Compound  Space group  System  Theory  Remark  Si-O bond length (most elongated bond of this type) under a tensile strain of 43.5% [angstrom]
silicon dioxide (SiO2)  #152  α-quartz type, uniaxial deformation normal to (0001), no lateral cell relaxation  r²SCAN  past the peak, where the crystal may have given way  1.888